Formula & System & Functional & Minimum bond length r$_{min}$(Ti–F) [Å] & d$_{max}$(Ti–F) [Å] & Bond distance between titanium and the hydroxyl oxygen [Å] \\
\hline
aqueous [TiF3(OH)2]²⁻ & trigonal bipyramidal, doublet & B3LYP-D4/C-PCM with no outer waters & 1.898 & 2.013 & 1.968 \\